Computed values

We ran rev-vdW-DF2 on Ac2GeI2 in No. 12 and found that its atomic volume is 40.8 Å3/atom.
When VCo2Si3 in No. 160 is calculated with PET-OMat-S (machine-learned potential), the atomic volume is 13.1 Å3/atom.
We ran DFT (PBEsol) on CaPdRhGeP in C2 and found that its atomic volume is 16.9 Å3/atom.
We ran PET-OMat-S (machine-learned potential) on ScYAsSb in No. 160 and found that its atomic volume is 25.1 Å3/atom.
We ran PET-OMAD-S (machine-learned potential) on NaAuC2 in No. 187 and found that its atomic volume is 21.7 Å3/atom.
We ran rev-vdW-DF2 on HfSnPtS2Se4 in No. 8 and found that its atomic volume is 23.2 Å3/atom.
When MgCdZn4P4 in No. 12 is calculated with PET-OMat-S (machine-learned potential), the atomic volume is 18.2 Å3/atom.
We ran r2SCAN+D3(BJ) on RbNbOI4 in No. 2 and found that its atomic volume is 33.4 Å3/atom.
When SrPbCuO2F2 in Cmcm is calculated with DFT (PBEsol), the atomic volume is 14.5 Å3/atom.
When NaLiB2C2 in No. 25 is calculated with PET-OMAD-S (machine-learned potential), the atomic volume is 8.6 Å3/atom.
When BaSr3Cu2As2O2 in No. 6 is calculated with r2SCAN+rVV10, the atomic volume is 21.7 Å3/atom.
We ran r2SCAN meta-GGA on SrCa5S6 in C2/m and found that its atomic volume is 23.9 Å3/atom.
We ran PET-OMat-S (machine-learned potential) on Rb2SrSnTe4 in No. 121 and found that its atomic volume is 41.0 Å3/atom.
When Ti2V3Al in No. 38 is calculated with DFT (PBEsol), the atomic volume is 14.5 Å3/atom.
When Mg2RuIn in No. 194 is calculated with rMS-RPBEl, the atomic volume is 19.7 Å3/atom.
When ReAu5 in No. 38 is calculated with HSE06 hybrid DFT (remark: doubtful), the atomic volume is 17.3 Å3/atom.